- rhombohedral LiFe₆Si₄ in R3̄m: PW91 (remark: doubtful: it includes the strain energy of another functional's geometry) ΔE_f -0.35 eV atom⁻¹